Computed values

## wurtzite ZnO (P6_3mc, no. 186), S-for-O substitution paired with an Ag-for-Zn substitution, charge 0, spin 1/2, about C3v symmetry, nucleus: Zn with 3 O at 1.95 to 1.96 Å and 1 S at 2.27 Å, 3.78 Å from the atom with the most spin, mean of 3 alike
HSE06 results
quadrupole coupling eQVzz/h of ⁶⁷Zn: 13.1 MHz
field-gradient asymmetry η: 0.56
net spin on the atom (in its Voronoi cell): 0.008 electrons
net s spin on the atom (in its PAW sphere): -0.001 electrons
net d spin on the atom (in its PAW sphere): 0.005 electrons